Computed values

| Crystal | Space group | System | Method | Result |
|---|---|---|---|---|
| nickel(II) chlorate | #4 | temperature: 300 | hybrid DFT (HSE06) | share of the heat-carrying phonons' scattering that is by four-phonon collisions at 300 K by the Boltzmann equation in HSE06 50.0 %; free path beyond which half of the heat is carried at 300 K by the Boltzmann equation in HSE06 3.7 nm |
| zinc germanium dinitride | #26 | temperature: 300 | DFT (r2SCAN) | lattice thermal conductivity along c at 300 K by the Boltzmann equation in r2SCAN 73.14 W/(m K) |